DFT results

[r2SCAN+U] O6VY3 in R-3 (remark: the magnetic order is undecided): net moment = 0.20 μB per atom
[r2SCAN meta-GGA] BaCuNaSe2 in Fddd, (013) surface plane: surface energy = 0.26 J/m²
[HSE06 hybrid DFT] LiSrBiMoO6 in P21: theoretical least direct gap = 3.63 eV, theoretical band gap with spin-orbit coupling = 3.34 eV
[r2SCAN meta-GGA] KBaNb5O9 in P4mm: net moment = 0.00 μB per atom